First-principles data

- CCH₂CH₂CCCH₂CHC(a) → CCH₂CH₂CCCHCHC(a) + H(a) on the Ru(0001) facet: rev-vdW-DF2 breaking C-H bond distance at the TS 1.55 Å, rigid-slab imaginary frequency at the first-order saddle point, given as a positive number 898 1/cm, Bader charge on the adsorbate in the transition state (net) -1.53 e, ZPE correction to Ea,fwd -0.21 eV